Simulation summary

According to r2SCAN+rVV10 shifted to the HSE06 gap, C6H14N2O9 [C2/c] has a refractive index at long wavelengths of 1.54, an electronic permittivity of 2.38, a refractive index at 589 nm of 1.56, a birefringence at long wavelengths of 0.224, a birefringence at 589 nm of 0.237 and a Abbe number of 59.